Calculated properties

Compound	Symmetry	Theory	Remark	Result
ordered Mg0.5Cd0.5At2	I41/a, #88	r2SCAN+D3(BJ)	doubtful	mh* (harmonic average over directions) 1.208 m_e
PdNiTe4 (palladium nickel telluride)	P2/m, #10	r2SCAN+D3(BJ)	-	unit cell dimension a 5.190 Å; lattice constant b 3.943 Å; lattice parameter c 6.868 Å; volumetric mass density 7.982 g/cm³; mean nearest-neighbour distance 2.605 Å; mean nearest-neighbour (NN) distance of palladium for a coordination number of 6 2.696 Å